compound, case, method, remark, quadrupole coupling C_Q of ⁷¹Ga [MHz], field-gradient asymmetry η
amorphous Ga-Zn oxide (Ga:Zn = 2:1), "Ga atom (bonded to 4 O; 2.32 Å from the defect) at an O vacancy holding one H (charge +1; as H on metal; the missing O was bonded to 3 Ga; nearest metals Ga at 1.8 Å, Ga at 2.0 Å, Ga at 2.3 Å, Ga at 3.3 Å and Zn at 3.4 Å)", r²SCAN, "such values missed their lab check; a learned potential made the glass; the sign means little, as η is near 1", 27.1, 0.94